kotulskite (palladium monotelluride), (10-10) facet, 3.6 Å film by DFT-r2SCAN -> work function 4.84 eV
Sr2Pd, (001) film, about 10 Å thick by DFT-HSE06 (remark: doubtful: this k-mesh is coarse for a metal) -> work function 2.39 eV
CuInGa3(010) (P21/m), 3.9 Å film by HSEsol (remark: doubtful) -> work function 4.32 eV
Ti2MoMn3, (110)-oriented film, about 8 Å thick, with Co for the outermost Mn by DFT-HSE06 -> work function 4.49 eV
Pt3Sn (P63/mmc), (0001) surface, 9.2 Å film by r2SCAN+SOC -> work function 5.18 eV
SrTiIr (P4/nmm), (100) surface, 6.4 Å film by DFT-PBEsol -> work function 3.32 eV
L21 TaNi2Al(110), 10.5 Å film by r2SCAN+rVV10 -> work function 4.57 eV
CrRh2, (001)-oriented film, about 11 Å thick, with V for the outermost Cr by DFT-r2SCAN -> work function 5.00 eV
Ti2TaNb3 (P-1), (001) surface, 13.8 Å film by r2SCAN-L -> work function 4.59 eV
ZrTiPd2, (110) film, about 13 Å thick (on the ordered crystal's own axes), with Pt for the outermost Pd by v2-sregTM -> work function 3.95 eV
In6GaSn2(100) (C2/m), 12.4 Å film by DFT-PBEsol -> work function 4.11 eV
MgNi5(100) (Cmmm), 10.7 Å film by DFT-PBEsol -> work function 4.54 eV
SrSn2Ge2(11-20) (P-3m1), 9.6 Å film by DFT-PBEsol -> work function 3.83 eV
LaFe(11-20) (R-3m), 5.9 Å film by DFT-PBEsol -> work function 2.92 eV
Ti2Pd2Ag(100) (P4/mbm), 11.1 Å film by HISS -> work function 3.97 eV
TaAu5, (10-10)-oriented film, about 13 Å thick ({11-20} on the underlying hexagonal axes), with Hg for the outermost Au by DFT-PBEsol -> work function 4.44 eV
ZrTaC2(100) (P4/nmm), 6.4 Å film by MS1 -> work function 3.48 eV
Sc2SbTe (P4/mmm), (110) surface, 14.5 Å film by DFT (LDA) -> work function 3.97 eV
CoPt5Ni6 (Immm), (001) surface, 11.2 Å film by DFT-r2SCAN -> work function 5.20 eV
Co3Zn2Ge2, (0001)-oriented film, about 13 Å thick (on the ordered crystal's own axes), with Cd for the outermost Zn by DFT (LDA) -> work function 3.80 eV
HfVGe(001) (P4/nmm), 7.2 Å film by WC -> work function 3.31 eV
TaCoNiSi3(11-20) (R3m), 5.8 Å film by DFT (LDA) -> work function 4.50 eV
ZrS2 (zirconium disulfide), substitutional vanadium on the zirconium site in a sheet, 11.1% V by DFT-PBEsol -> work function 5.91 eV
Zr3O, (11-20)-oriented film, about 11 Å thick, with Sn for the outermost Zr by MVS -> work function 4.79 eV